Computed values

r2SCAN run on Mg-Fe-Rh-Sn compound Mg₂FeRh₄Sn (P4/mmm) finished: bare plasma frequency ω_pl = 4.15 eV, v_F,rms = 6.71 ×10⁵ m/s, figure of merit ρ_0λ = 21.7 ×10⁻¹⁶ Ω m², ω_p,min = 4.10 eV, maximum Drude plasma frequency = 4.18 eV, resistivity × MFP along the best axis = 21.6 ×10⁻¹⁶ Ω m²
r2SCAN run on titanium vanadium silicide (TiV₄Si₃) (I4/mcm) finished: bare plasma frequency ω_pl = 2.44 eV, v_F,rms = 2.08 ×10⁵ m/s, figure of merit ρ_0λ = 18.7 ×10⁻¹⁶ Ω m², ω_p,min = 1.90 eV, maximum Drude plasma frequency = 3.26 eV, resistivity × MFP along the best axis = 11.9 ×10⁻¹⁶ Ω m²
r2SCAN+rVV10 run on potassium calcium selenide (K₈CaSe₆) (I-42m) finished: bare plasma frequency ω_pl = 2.22 eV, v_F,rms = 3.91 ×10⁵ m/s, figure of merit ρ_0λ = 109 ×10⁻¹⁶ Ω m², ω_p,min = 0.21 eV, maximum Drude plasma frequency = 3.83 eV, resistivity × MFP along the best axis = 41.7 ×10⁻¹⁶ Ω m²
r2SCAN run on La3Cu2Zn2P4 (P-3m1) finished: bare plasma frequency ω_pl = 3.01 eV, v_F,rms = 3.17 ×10⁵ m/s, figure of merit ρ_0λ = 19.1 ×10⁻¹⁶ Ω m², ω_p,min = 1.93 eV, maximum Drude plasma frequency = 3.42 eV, resistivity × MFP along the best axis = 15.5 ×10⁻¹⁶ Ω m²
r2SCAN run on Ni4PdPt5 (Pmmm) finished: bare plasma frequency ω_pl = 5.85 eV, v_F,rms = 4.47 ×10⁵ m/s, figure of merit ρ_0λ = 7.75 ×10⁻¹⁶ Ω m², ω_p,min = 5.23 eV, maximum Drude plasma frequency = 6.86 eV, resistivity × MFP along the best axis = 5.82 ×10⁻¹⁶ Ω m²
r2SCAN run on NbFeSi (Pnma) finished: bare plasma frequency ω_pl = 2.46 eV, v_F,rms = 2.27 ×10⁵ m/s, figure of merit ρ_0λ = 20.0 ×10⁻¹⁶ Ω m², ω_p,min = 2.35 eV, maximum Drude plasma frequency = 2.53 eV, resistivity × MFP along the best axis = 18.8 ×10⁻¹⁶ Ω m²
r2SCAN run on Zn-Al compound Zn₄Al₅ (I4/mmm) finished: bare plasma frequency ω_pl = 10.93 eV, v_F,rms = 14.8 ×10⁵ m/s, figure of merit ρ_0λ = 6.43 ×10⁻¹⁶ Ω m², ω_p,min = 10.75 eV, maximum Drude plasma frequency = 11.29 eV, resistivity × MFP along the best axis = 6.01 ×10⁻¹⁶ Ω m²
r2SCAN run on BaSrIn4 (P-6m2) finished: bare plasma frequency ω_pl = 0.94 eV, v_F,rms = 4.20 ×10⁵ m/s, figure of merit ρ_0λ = 262 ×10⁻¹⁶ Ω m², ω_p,min = 0.71 eV, maximum Drude plasma frequency = 1.04 eV, resistivity × MFP along the best axis = 218 ×10⁻¹⁶ Ω m²
r2SCAN run on magnesium niobium rhodium boride (Mg₂NbRh₅B₂) (P4/mbm) finished: bare plasma frequency ω_pl = 2.87 eV, v_F,rms = 3.46 ×10⁵ m/s, figure of merit ρ_0λ = 25.4 ×10⁻¹⁶ Ω m², ω_p,min = 2.71 eV, maximum Drude plasma frequency = 2.95 eV, resistivity × MFP along the best axis = 20.2 ×10⁻¹⁶ Ω m²
r2SCAN run on BaCu7Zn5 (Imm2) finished: bare plasma frequency ω_pl = 4.95 eV, v_F,rms = 5.95 ×10⁵ m/s, figure of merit ρ_0λ = 13.0 ×10⁻¹⁶ Ω m², ω_p,min = 4.86 eV, maximum Drude plasma frequency = 5.02 eV, resistivity × MFP along the best axis = 12.7 ×10⁻¹⁶ Ω m²
r2SCAN run on Sc-Rh-Pd-Pt compound ScRhPdPt (Pmmm) finished: bare plasma frequency ω_pl = 5.36 eV, v_F,rms = 4.11 ×10⁵ m/s, figure of merit ρ_0λ = 7.56 ×10⁻¹⁶ Ω m², ω_p,min = 5.12 eV, maximum Drude plasma frequency = 5.51 eV, resistivity × MFP along the best axis = 6.86 ×10⁻¹⁶ Ω m²
r2SCAN run on Pd-Cu-In compound Pd₄CuIn (C2/m) finished: bare plasma frequency ω_pl = 5.96 eV, v_F,rms = 7.57 ×10⁵ m/s, figure of merit ρ_0λ = 10.8 ×10⁻¹⁶ Ω m², ω_p,min = 5.72 eV, maximum Drude plasma frequency = 6.11 eV, resistivity × MFP along the best axis = 9.89 ×10⁻¹⁶ Ω m²
r2SCAN run on thulium platinum silicide (TmPtSi) (Pnma) finished: bare plasma frequency ω_pl = 4.24 eV, v_F,rms = 5.74 ×10⁵ m/s, figure of merit ρ_0λ = 16.6 ×10⁻¹⁶ Ω m², ω_p,min = 3.48 eV, maximum Drude plasma frequency = 5.24 eV, resistivity × MFP along the best axis = 10.5 ×10⁻¹⁶ Ω m²
r2SCAN run on uranium rhenium carbide (U₅Re₃C₈) (P4/mbm) finished: bare plasma frequency ω_pl = 1.64 eV, v_F,rms = 1.54 ×10⁵ m/s, figure of merit ρ_0λ = 30.3 ×10⁻¹⁶ Ω m², ω_p,min = 1.48 eV, maximum Drude plasma frequency = 1.92 eV, resistivity × MFP along the best axis = 21.8 ×10⁻¹⁶ Ω m²
r2SCAN run on FeAl6Ge2 (P-62m) finished: bare plasma frequency ω_pl = 4.47 eV, v_F,rms = 8.18 ×10⁵ m/s, figure of merit ρ_0λ = 21.3 ×10⁻¹⁶ Ω m², ω_p,min = 3.05 eV, maximum Drude plasma frequency = 6.42 eV, resistivity × MFP along the best axis = 11.1 ×10⁻¹⁶ Ω m²
r2SCAN run on V4MnRu (Cmmm) finished: bare plasma frequency ω_pl = 3.82 eV, v_F,rms = 3.55 ×10⁵ m/s, figure of merit ρ_0λ = 13.0 ×10⁻¹⁶ Ω m², ω_p,min = 3.13 eV, maximum Drude plasma frequency = 4.15 eV, resistivity × MFP along the best axis = 11.1 ×10⁻¹⁶ Ω m²
r2SCAN run on CaYCuAu (Amm2) finished: bare plasma frequency ω_pl = 3.74 eV, v_F,rms = 4.52 ×10⁵ m/s, figure of merit ρ_0λ = 17.9 ×10⁻¹⁶ Ω m², ω_p,min = 3.12 eV, maximum Drude plasma frequency = 4.19 eV, resistivity × MFP along the best axis = 14.6 ×10⁻¹⁶ Ω m²
r2SCAN+rVV10 run on La2GeTe (R-3m) finished: bare plasma frequency ω_pl = 0.93 eV, v_F,rms = 3.69 ×10⁵ m/s, figure of merit ρ_0λ = 229 ×10⁻¹⁶ Ω m², ω_p,min = 0.80 eV, maximum Drude plasma frequency = 0.99 eV, resistivity × MFP along the best axis = 207 ×10⁻¹⁶ Ω m²
r2SCAN run on Y-Co-Sn compound YCo₂Sn₂ (P2₁/m) finished: bare plasma frequency ω_pl = 2.45 eV, v_F,rms = 2.69 ×10⁵ m/s, figure of merit ρ_0λ = 24.0 ×10⁻¹⁶ Ω m², ω_p,min = 1.67 eV, maximum Drude plasma frequency = 3.40 eV, resistivity × MFP along the best axis = 13.0 ×10⁻¹⁶ Ω m²
r2SCAN run on Hf-Ta-Mn compound HfTa₂Mn₉ (R-3m) finished: bare plasma frequency ω_pl = 1.14 eV, v_F,rms = 1.05 ×10⁵ m/s, figure of merit ρ_0λ = 43.1 ×10⁻¹⁶ Ω m², ω_p,min = 1.08 eV, maximum Drude plasma frequency = 1.17 eV, resistivity × MFP along the best axis = 41.3 ×10⁻¹⁶ Ω m²
r2SCAN+rVV10 run on indium telluride (In₅Te₃) (Cmcm) finished: bare plasma frequency ω_pl = 2.77 eV, v_F,rms = 5.21 ×10⁵ m/s, figure of merit ρ_0λ = 37.4 ×10⁻¹⁶ Ω m², ω_p,min = 2.16 eV, maximum Drude plasma frequency = 3.67 eV, resistivity × MFP along the best axis = 23.3 ×10⁻¹⁶ Ω m²
r2SCAN run on Ru-Rh-Pt compound Ru₂RhPt (Pmma) finished: bare plasma frequency ω_pl = 7.76 eV, v_F,rms = 5.50 ×10⁵ m/s, figure of merit ρ_0λ = 4.83 ×10⁻¹⁶ Ω m², ω_p,min = 6.60 eV, maximum Drude plasma frequency = 8.39 eV, resistivity × MFP along the best axis = 4.10 ×10⁻¹⁶ Ω m²
r2SCAN run on ScZrCd6 (P-6m2) finished: bare plasma frequency ω_pl = 3.61 eV, v_F,rms = 5.20 ×10⁵ m/s, figure of merit ρ_0λ = 21.3 ×10⁻¹⁶ Ω m², ω_p,min = 3.47 eV, maximum Drude plasma frequency = 3.67 eV, resistivity × MFP along the best axis = 20.2 ×10⁻¹⁶ Ω m²
r2SCAN run on Rh-Pt compound RhPt (I4₁/amd) finished: bare plasma frequency ω_pl = 7.83 eV, v_F,rms = 4.61 ×10⁵ m/s, figure of merit ρ_0λ = 4.06 ×10⁻¹⁶ Ω m², ω_p,min = 7.08 eV, maximum Drude plasma frequency = 8.17 eV, resistivity × MFP along the best axis = 3.80 ×10⁻¹⁶ Ω m²